Simulation summary

[PBEsol] β′-MoO₃, +2% biaxial strain in the (001) plane: largest Mo–ligand distance in the first coordination shell = 2.195 Å, strain along the (001) plane normal = -0.838 %
[r2SCAN] TaWMo4 (space group Cmmm), -1% biaxial strain in the (010) plane: largest Mo–ligand distance in the first coordination shell = 2.752 Å, strain along the (010) plane normal = 0.691 %
[r2SCAN] ScMo₅ (space group C2/m, monoclinic), +0.75% biaxial strain in the (001) plane: largest Mo–ligand distance in the first coordination shell = 3.363 Å, strain along the (001) plane normal = -0.549 %
[r2SCAN+D3(BJ)] Mo₃S₄SeTe (space group Cm, monoclinic), at 4 GPa: largest Mo–ligand distance in the first coordination shell = 2.691 Å, ΔV/V_0 = -6.942 %
[r2SCAN] MoAs₂ (space group C2/m, monoclinic), +1.5% uniaxial strain along [001]: largest Mo–ligand distance in the first coordination shell = 3.312 Å, average transverse strain = -0.405 %
[r2SCAN] MoP₂ (space group Cmc2₁, orthorhombic): largest Mo–ligand distance in the first coordination shell = 2.509 Å
[r2SCAN] TaMo5 (space group Cmmm), +1% biaxial strain in the (001) plane: largest Mo–ligand distance in the first coordination shell = 2.788 Å, strain along the (001) plane normal = -0.882 %
[r2SCAN+D3(BJ)] ZrMoS₄ (space group Pm, monoclinic), +1.5% biaxial strain in the (001) plane: largest Mo–ligand distance in the first coordination shell = 2.461 Å, strain along the (001) plane normal = -0.978 %
[r2SCAN] TiNb2Mo3 (space group Cmm2), +3.6% biaxial strain in the (100) plane: largest Mo–ligand distance in the first coordination shell = 3.317 Å, strain along the (100) plane normal = -2.736 %
[r2SCAN] monoclinic ZrMo₂O₈ (space group C2/c, monoclinic), -2% uniaxial strain along [100]: largest Mo–ligand distance in the first coordination shell = 2.032 Å, average transverse strain = 1.074 %
[r2SCAN] MoCo₂ (space group Cmcm, orthorhombic), at 10 GPa: largest Mo–ligand distance in the first coordination shell = 2.567 Å, ΔV/V_0 = -3.260 %
[r2SCAN] MoGeO₂ (space group C2/m, monoclinic), -1% biaxial strain in the (010) plane: largest Mo–ligand distance in the first coordination shell = 2.100 Å, strain along the (010) plane normal = 0.726 %